DFT results

We ran HSE06 on r2SCAN geometries on an In atom (bonded to 5 O; 3.81 Å from the defect) at interstitial H (charge -1; as H on metal; nearest metals Ga at 1.6 Å, In at 2.0 Å, Ga at 2.9 Å, Ga at 3.1 Å and Ga at 3.1 Å) in low-density amorphous InGaZnO4 (5.24 g/cm³) (remark: such values missed their lab check, which had only other elements; a learned potential made the glass; usually not the lowest form at this charge; the sign means little, as η is near 1) and found that its quadrupole coupling constant C_Q of ¹¹⁵In is 201 MHz.